First-principles data

| crystal | symmetry | system | observed | theory | result |
|---|---|---|---|---|---|
| monocalcium aluminate (CaAl2O4) | C222_1, #20 | - | CaAl2O4 (amorphous): formation enthalpy = -550 kcal/mol, or -3.41 eV/atom | DFT (r2SCAN) | formation energy -3.24 eV/atom |
| SiAs4Se8 | P-4 | - | - | the RPA on formation and cohesion (on r2SCAN's orbitals) | formation energy by the RPA -0.20 eV per atom; cohesive energy by the RPA 2.87 eV per atom |
| BFeMg2O5 | Pbam, #55 | - | - | r2SCAN+U | volume 9.5 Å³/atom |
| Bi2S6Sr5Te2 | P-3m1, #164 | light: sun, lifetime: 1, gap: G0W0, bands: semilocal | - | a photovoltaic cell's simulation (drift-diffusion, with G0W0's gap and AMSET on r2SCAN's bands) | cell efficiency in sunlight 6.62 %; open-circuit voltage in sunlight 0.34 V; short-circuit current per watt in sunlight 309 mA/W; fill factor in sunlight 63 % |